| compound | symmetry | case | functional | remark | result |
|---|---|---|---|---|---|
| one iodine atom incorporated on the aluminum sublattice in the outermost plane of the aluminum-terminated (110) face of Al₃Ti | - | off-site relaxation of I | r2SCAN+rVV10 on rescaled rev-vdW-DF2 geometries | the same calculation in rev-vdW-DF2 missed its lab check on pure metals | formation energy of substitutional I on the Al site relative to HI(g) − 1/2 H₂(g) and Al(s) -0.56 eV; impurity segregation energy, E(this site) − E(same site type 5.4 Å deep) -2.64 eV |
| dehydrated amorphous SiO₂ with strained, exposed Si sites and 1.4 free OH/nm² | - | C atom (in C5H7O2; bonded to O and 2 C; one of 2 alike) of reacted acetylacetone (enol) (split into C5H7O2 (on Si) and H (on O)), adsorption density 0.69 nm⁻² | PBEsol ΔSCF on r2SCAN+rVV10 geometries | not checked against measurements; one small patch, and a learned potential made the glass; the surface is metastable, as it has a lower form; other products may be lower; less sure, as electrons probably drifted into a level that the hole pulls down | EB(C 1s) − EB(C 1s of Hacac gas, site bonded to O and 2 C with heavy atoms at 1.25, 1.43 and 1.50 Å) 0.65 eV |
| the second transition state in the aqueous oxidation of the Si-H bond of Si(OSiH3)(SiH3)(OH)-H (a cluster model of silicon with oxygen) by HO2⁻ | - | 3 further explicit waters, etchant at 1 mol/L, multistep oxidation; at this point: H-O forms, Si-H breaks and O-O breaks | ωB97M-V/SMD//B3LYP-D4 | probably too high, as this functional overestimates saddles with a long O-O bond | Si–H(leaving group) Wiberg bond index 0.52; IAO charge on the central Si atom 1.32 e; IAO atomic charge on the departing H atom -0.18 e |
| 4H-SiC | P63mc | P on Si's site next to interstitial H, on the hexagonal site of Si, net spin 1 μB at charge +1 and 0 μB at charge 0, in a metastable form at charge 0 | DFT-HSE06 | one charge is never the lowest (negative U); such values missed their lab check | relaxation energy in charge state +1, from the equilibrium geometry of charge state 0 0.54 eV; Huang–Rhys S of the final charge state +1 after a vertical transition at the geometry of charge state 0 10; effective phonon energy ħΩ in charge state +1, along the +1/0 configuration coordinate 48 meV; relaxation energy in charge state 0, from the equilibrium geometry of charge state +1 0.53 eV; Huang–Rhys S of the final charge state 0 after a vertical transition at the geometry of charge state +1 8.1; effective phonon energy ħΩ in charge state 0, along the +1/0 configuration coordinate 60 meV |
| wurtzite AlN with B on 12.5% of the cation sites and Gd on 12.5% of the cation sites | - | stress-free, one quasi-random Al36B6Gd6N48 cell | r2SCAN+rVV10 | - | V per cation 21.77 Å3; ratio of the c to the a lattice parameter 1.584; average internal structural parameter u 0.3804 |
| O on an outer site of S in free-standing monolayer TiS3 | - | - | DFT-HSE06 | such sites, shapes and spins missed their lab check | net magnetic moment from spin at q = 0 0.0 μB; shortest O–S bond length, charge state 0 1.67 Å; Bader charge of the O atom in charge state 0 -1.13 e; net magnetic moment from spin at q = -2 0.0 μB; shortest O–Ti bond length, charge state -2 1.86 Å; Bader charge of the O atom in charge state -2 -1.08 e |
| gas-phase electron-impact dissociative ionization SiH₂F + e⁻ → F⁺ + SiH₂ + 2e⁻ | - | - | r2SCAN-D4//ωB97X-D3(BJ) | not checked against measurements | thermochemical threshold Eth(0 K) 23.20 eV |
| (001)-oriented m-Hf₀.₅Zr₀.₅O₂ (P21/c) between two molybdenum (110) electrodes shorted to each other | - | 8 cation planes thick, ordered alloy, clamped to the polar phase's lattice, twofold axis a along the polar phase's long axis, bcc Mo strained to fit the film, abrupt single-domain model | PBEsol on r2SCAN+rVV10 geometries | not checked against measurements | absolute value of the out-of-plane field Ez in the film 0.2 MV/cm |
| gas-phase dissociation GeMe2(iPr) → GeMe(iPr) + CH3 | - | - | B2GP-PLYP-D3(BJ)//ωB97X-D3(BJ) | not checked against measurements | energy required to break the bond at T = 0 K 2.09 eV |
| (H₂)_i in amorphous In–Ga–Zn–O (In:Ga:Zn = 1:3:2) | - | - | HISS | a learned potential made the glass; not checked against measurements | std. dev. among sites neighboring voids of the lowest single-hop activation barrier from H₂ to one metal-coordinated H plus a hydroxyl (charge 0) 0.21 eV; standard deviation across sites next to voids of the minimum single-jump diffusion barrier of H₂ (q = 0) 0.30 eV |
| diamond (C) | - | substitutional selenium (Se_C), charge state +2, free-carrier scattering neglected | PBEsol (partly with r2SCAN force constants) + T-matrix and Boltzmann transport | the same calculation in r2SCAN missed its lab check on dopants that give free carriers; from a small supercell, whose images affect the defect strongly | defect density required to reduce the lattice thermal conductivity by 10% at 300 K 1.4e+18 per cm³; defect density required to reduce the lattice thermal conductivity by 50% at 300 K 2.3e+19 per cm³ |
| SiO₂-covered Si₃N₄ | - | Si atom (bonded to 1 H at 1.46 Å and 3 N at 1.72 to 1.75 Å; 6.8 Å into the amorphous Si3N4 from the interface) in a stack | DFT-HSE06 | one small model of the interface | silicon partial atomic charge (IAO scheme, ground state) 1.25 e |